Calculated properties

Crystal & Functional & Remark & Result \\
\hline
4% biaxially stretched free-standing 2H-WS$_{2}$ monolayer containing one tungsten monovacancy & HSE06 & such values missed their lab check & transition level above valence band (0/-1) 0.80 eV; transition level below conduction band (0/-1) 0.57 eV; transition level relative to the vacuum level (0/-1) -5.08 eV; transition level above valence band (-1/-2) 1.69 eV; transition level below conduction band (-1/-2) -0.31 eV; transition level relative to the vacuum level (-1/-2) -4.20 eV \\
the gas-phase protolysis SiH2I2 + N2H4 → SiH2INHNH2 + HI & ωB97X-D3(BJ) & - & Si-N distance (new bond in the first product) 1.71 Å; Si-N Mayer bond order (new bond in the first product) 1.28; Hirshfeld charge on the Si in the first product 0.33 e; H-I distance (new bond in the second product) 1.61 Å; H-I Mayer bond order (new bond in the second product) 0.99 \\